DFT results

- N diffusion into the Mo(100) surface, 5.0 nitrogen adatoms per square nanometer (4 per cell), all left on the surface but the most weakly bound, which moves from its best buried site no deeper than 2.15 Å to its best site 2.15 to 4.3 Å deep: BEEF-vdW + harmonic transition-state theory on rescaled rev-vdW-DF2 geometries and vibrations (remark: not checked against measurements) base-10 logarithm of the rate constant in s⁻¹ at 200 °C -4.8, base-10 logarithm of the rate constant in s⁻¹ at 300 °C -1.7, base-10 logarithm of the rate constant in s⁻¹ at 400 °C 0.5